Computed values

rhombohedral MgRhAs2 [R3m] / LDA / cell volume per atom 22 Å³ per atom
cubic ordered Sn0.125Ge0.875 [P-43m] / r²SCAN / cell volume per atom 24 Å³ per atom